{"formula": "clean ruthenium (0001) versus OH-terminated amorphous HfO2 (6.7 OH/nm²)", "case": "initial uptake of dichlorobis(cyclopentadienyl)hafnium after the inhibitor acetylacetone (enol) (100 Pa; a full layer wherever it stays), precursor pressure of 10 Pa", "xc": "transition-state theory on optB88-vdW//r2SCAN+rVV10 (no better than guessing on published processes)", "remark": "r2SCAN+rVV10 missed its lab check on sticking probabilities; first steps on ideal surfaces, not a film's selectivity; one patch of a glass that a learned potential made; the limits are for a further step that takes 1 s or no time; this approach missed its lab check on selectivity; uptake on HfO2 is rough; uptake on Ru(0001) is rough", "lower bound on the orders of magnitude by which uptake is faster on Ru(0001) than on HfO2 at 150 °C": 14.3, "lower bound on the orders of magnitude by which uptake is faster on Ru(0001) than on HfO2 at 250 °C": 10.7, "lower bound on the orders of magnitude by which uptake is faster on Ru(0001) than on HfO2 at 350 °C": 6.8, "upper limit of the log10 uptake-rate ratio Ru(0001)/HfO2 at 150 °C": 17.0, "upper limit of the log10 uptake-rate ratio Ru(0001)/HfO2 at 250 °C": 13.4, "upper limit of the log10 uptake-rate ratio Ru(0001)/HfO2 at 350 °C": 12.4}